Calculated properties

O vacancy with added H near the interface of monoclinic HfO2(001) on amorphous SiO2, 2.5 Å from interface 1 in m-HfO2 by DFT-r2SCAN (remark: one site in one model; a nearby site is lower; a lower state of another sort isn't counted; includes a wider rearrangement of the stack; the same calculation in HSE06 missed its lab check) => transition level above valence band of monoclinic HfO2 (+1/-1) 3.79 eV